DFT results

[HSE06+D3] C4H9N5 [C2/c]: theoretical E_g (direct) = 6.993 eV
[DFT (r2SCAN)] ZrCoSi [P63mc]: E_f = -0.7 eV/atom
[Stillinger-Weber (force field)] HgZn4S3Se2 [Imm2]: frequency of the lowest Γ-point optical mode (negative values denote imaginary frequencies) = 46.66 cm-1
[DFT (r2SCAN)] LiScTiCoCu2Al3 [Pm]: θ_D^el = 454.0 K